With r2SCAN+rVV10, we obtain for an isolated zinc adatom on TiN(111) with NH groups filling all nitrogen sites of the next growth layer (remark: an idealized termination) a distance to the nearest H atom (at the easiest hop's saddle) of 2.52 Å, a height above the clean surface's outermost atom (at the easiest hop's saddle) of 1.95 Å, a Bader charge (at the easiest hop's saddle) of 0.03 e and a magnitude of its Hirshfeld spin moment (at the easiest hop's saddle) of 0.00 μB.